DFT results

We ran r2SCAN on RbKAg8Te3Se3 (Pmm2) (remark: doubtful: it includes the strain energy of another functional's geometry) and found that its energy of mixing from K2Ag8Te3Se3 and Rb2Ag8Te3Se3 in the Pmm2 structure is 1.433 meV/atom.